Computed values

We ran r²SCAN + SOC on holes in the valence band of orthorhombic DyAsS (space group Pnma) (remark: The undoped crystal's own electrons and holes change the coefficient by 10 μV/K or more up to 10¹⁹ per cm³ at 300 K, up to 10¹⁹ at 600 K and up to 10²⁰ at 900 K, and the second set's often at heavier doping and lower temperature too. Those values, of which some even have their sign reversed, hang on the gap, and on giving electrons and holes the same relaxation time. r2SCAN usually makes a gap too narrow. In the DFT code and without spin-orbit coupling, HSE06 gives these bands a gap of 0.03 eV) and found that its (PF/τ)_max (300 K, abs(S) ≥ 100 μV/K) is 7.6 ×10¹⁰ W/(m K² s) and its (PF/τ)_max (900 K, abs(S) ≥ 100 μV/K) is 76 ×10¹⁰ W/(m K² s).
We ran r²SCAN+rVV10 on C6H11N9O10 (space group P21) and found that its E_hull is 580 meV/atom, its crystal binding energy relative to isolated atoms is 4.21 eV atom⁻¹ and its ρ is 1.83 g/cm3.